At the DD-RSH-CAM level, Ca3ZnO4 (space group Cmmm) (-1.6% uniaxial strain along [001]) shows a calculated smallest direct gap of 6.187 eV.

According to HSE06+D3(BJ), trigonal TaVCSe$_{2}$ (space group P3m1) (at the lattice parameters of TaNbCSe$_{2}$) has a calculated band gap of 0.00 eV.

According to RPA@r²SCAN, rhombohedral Ti$_{2}$CS (space group R3m) has a formation energy of -1.35 eV per atom.

According to PBEsol, rhombohedral Cu$_{2}$SnSb (space group R$\bar{3}$m) has a formation energy of 0.16 eV per atom.

According to PBEsol, monoclinic CsRbCdZn$_{2}$O$_{4}$ (space group Cm) has a lowest optical phonon at the zone centre (negative if imaginary) of 36.70 cm⁻¹, a mean electronic relative permittivity of 4.271 and a long-wavelength refractive index (mean over directions) of 2.067.

According to HSEsol+SOC, trigonal InGa$_{7}$Se$_{6}$S$_{2}$ (space group P3m1) (uniaxial strain ε = +2% along [11$\bar{2}$0]) has a calculated band gap of 1.46 eV.

At the PBEsol level, triclinic In$_{2}$AlGaSe$_{6}$ (space group P1) (under 6 GPa) shows a lowest optical phonon at the zone centre (negative if imaginary) of 44.29 cm⁻¹.

According to LDA, monoclinic Na$_{2}$TlInBr$_{4}$ (space group P2/m) (+3% axial strain along [100] at fixed cross-section) has an energy relative to the unstrained cell of 2.678 meV/atom and a uniaxial stress, positive in tension of 0.967 GPa.

According to HSE06, Cu3Au-type TiPt$_{3}$ (remark: doubtful) has a density of states within about 0.2 eV of the Fermi level of 0.215 states/eV per atom.

According to MS-PBEl, orthorhombic NiCd$_{3}$O$_{4}$ (space group Pmmm) (remark: doubtful: it includes the strain energy of another functional's geometry) has a formation energy of -0.84 eV per atom.

At the PET-MAD-S 1.6 (machine-learned potential) level, cubic Mg$_{3}$ZnO$_{4}$ (space group Pm$\bar{3}$m) ((001) in-plane biaxial strain of -1%) shows a volume of 9.3 Å³ per atom.

According to SCAN, monoclinic Re$_{3}$S$_{4}$SeTe (space group Cm) has a calculated band gap of 0.00 eV.